Simulation summary

formula & space group & theory & lowest optical-branch frequency at the BZ center (negative for an imaginary mode) [cm⁻¹] \\
\hline
ZrW4C5 & P-6m2 & MACE-MPA-0 (machine-learned potential) & 69.20 \\